| formula | symmetry | system | method | remark | result | experiment |
|---|---|---|---|---|---|---|
| Hf2ZrCr3N6 | P-62m | on the lattice of Hf2ZrMo3N6 | PBEsol+DMFT | - | maximum dynamically screened moment of a d shell in the paramagnetic state 0.763 Bohr magnetons; largest equal-time local magnetic moment of any d shell 2.099 Bohr magnetons; mass enhancement factor 1.675 | - |
| chromium(II) oxide | No. 131 | - | PBEsol+DMFT | - | maximum dynamically screened moment of a d shell in the paramagnetic state 3.736 Bohr magnetons; largest equal-time local magnetic moment of any d shell 3.824 Bohr magnetons | - |
| LaLuAl2O6 | No. 44 | - | MACE-MPA-0 (machine-learned potential) | - | lowest ω_opt(Γ) (< 0 if imaginary) -53.25 1/cm | - |
| HgSnGePAs | Pm | - | r2SCAN | - | E_form 0.00 eV per atom | - |
| Be4HgTe5 | No. 119 | - | PBEsol | - | lowest ω_opt(Γ) (< 0 if imaginary) 28.16 1/cm; absorption edge at α = 10 μm⁻¹ 2.065 eV; reflectivity at 589 nm 33.03 %; refractive index at 589 nm 3.619; k (589 nm) 0.530; refractive index at 193 nm 1.244 | - |
| CuNiO2 | No. 98 | - | HSE06 | - | calculated band-gap energy 0.00 eV | CuNiO2 (phase not stated): band gap = 2.4 eV (sol-gel film, grain size 115 nm) |
| rock-salt LaN | Fm-3m | - | revPBE0 | - | calculated band-gap energy 1.54 eV | - |
| K4WO5 | No. 79 | +2% (110) biaxial strain, out-of-plane dimension fixed | HSE06 | - | electron band mass 0.69 m_e | - |
| Sc2Ti3N4 | No. 164 | +2% (0001) biaxial strain, out-of-plane dimension fixed | SCAN | - | calculated band-gap energy 0.00 eV | - |
| HfZrSn2As2 | No. 99 | - | PBEsol | - | E_form -0.55 eV per atom | - |
| Fe2Ni | No. 71 | - | RPA@PBEsol | doubtful: it includes the strain energy of another functional's geometry | E_form -0.01 eV per atom | - |
| MgIr2Sn2 | P-3m1 | - | r2SCAN+SOC | - | DOS within ~0.2 eV of EF 0.402 states/eV per atom | - |